Task: estimate the DFT-r2SCAN result for orthorhombic Na3Yb2B3O9 (Amm2).
Answer: formation energy -2.73 eV/atom

Q: What does DFT-r2SCAN give for MgTaRuIr (F-43m)?
A: The formation energy is -0.63 eV/atom.

Task: estimate the r2SCAN+rVV10 result for GeVTe6 (C2/m).
Answer: formation energy -0.19 eV/atom

Q: What does DFT-r2SCAN give for cubic Ga2Ni6Dy3 (Im-3m)?
A: The formation energy is -0.56 eV/atom.

Task: estimate the r2SCAN+rVV10 result for RbAgNpCl6 (P-31c).
Answer: formation energy -1.90 eV/atom

Task: estimate the r2SCAN+rVV10 result for monoclinic C9H8MnO6 (P21).
Answer: formation energy -0.63 eV/atom

Q: What does DFT-r2SCAN give for tetragonal CuNb5 (P4/mmm)?
A: The formation energy is 0.04 eV/atom.

Task: estimate the r2SCAN+rVV10 result for CdH2SCl2 (Cmc21).
Answer: formation energy -0.76 eV/atom

Task: estimate the DFT-r2SCAN result for orthorhombic AlY2Ge3 (Pnma).
Answer: formation energy -0.71 eV/atom

Task: estimate the DFT-r2SCAN result for trigonal Sn2Hg2YbCa (P3m1).
Answer: formation energy -0.59 eV/atom

Task: estimate the r2SCAN+rVV10 result for RbKTl2Br4 (P2/m).
Answer: formation energy -1.44 eV/atom

Q: What does DFT-r2SCAN give for tetragonal AlPd5Sb (P4/mmm)?
A: The formation energy is -0.52 eV/atom.

Task: estimate the DFT-r2SCAN result for LaIrH6 (R-3m).
Answer: formation energy -0.51 eV/atom

Task: estimate the r2SCAN+U result for natrochalcite-type Ni2NaH3S2O10.
Answer: formation energy -1.54 eV/atom

Q: What does DFT-r2SCAN give for orthorhombic BeBaS2 (Ama2)?
A: The formation energy is -1.75 eV/atom.

Task: estimate the DFT-r2SCAN result for K3Tl3PtO8 (R-3m).
Answer: formation energy -1.13 eV/atom

Q: What does DFT-r2SCAN give for orthorhombic AgNiSr2 (Amm2)?
A: The formation energy is -0.06 eV/atom.

Q: What does DFT-r2SCAN give for triclinic Pt5Ge (P-1)?
A: The formation energy is -0.14 eV/atom.

Task: estimate the DFT-r2SCAN result for tetragonal Pt3NiLa2Si4 (P-4m2).
Answer: formation energy -1.09 eV/atom

Q: What does DFT-r2SCAN give for tetragonal Sn4RuCo (I422)?
A: The formation energy is -0.01 eV/atom.

Task: estimate the DFT-r2SCAN result for rhombohedral ZrSc2YN4 (R3m).
Answer: formation energy -2.06 eV/atom

Q: What does r2SCAN+rVV10 give for monoclinic C14H15N3OS (P21)?
A: The formation energy is -0.07 eV/atom.

In the lab, H2SO4 (phase not stated) shows a formation enthalpy of -193.1 kcal/mol, or -1.196 eV/atom (from rhombic sulfur and gaseous elements).
Task: estimate the r2SCAN+rVV10 result for monoclinic H2SO4 (C2/c).
Answer: formation energy -1.23 eV/atom

Q: What does DFT-r2SCAN give for monoclinic PuOF2 (C2/c)?
A: The formation energy is -3.69 eV/atom.

Task: estimate the r2SCAN+rVV10 result for monoclinic PaTe3 (P21/m).
Answer: formation energy -0.88 eV/atom

Q: What does DFT-r2SCAN give for tungsten bronze Nb4TiBa3O15?
A: The formation energy is -3.17 eV/atom.

Task: estimate the r2SCAN+U result for trigonal Mo2CeCsO8 (P-3m1).
Answer: formation energy -2.50 eV/atom

Q: What does DFT-r2SCAN give for ScMgInSn (Pmmm)?
A: The formation energy is -0.42 eV/atom.

Task: estimate the DFT-r2SCAN result for monoclinic OsTi4Hf (C2/m).
Answer: formation energy -0.29 eV/atom

Task: estimate the DFT-r2SCAN result for monoclinic BaBiO4B (C2/m).
Answer: formation energy -2.38 eV/atom

Q: What does r2SCAN+rVV10 give for tetragonal InCs4Br6 (P4/mnc)?
A: The formation energy is -1.70 eV/atom.

Task: estimate the DFT-r2SCAN result for orthorhombic ZnSr2Si3 (Fmmm).
Answer: formation energy -0.51 eV/atom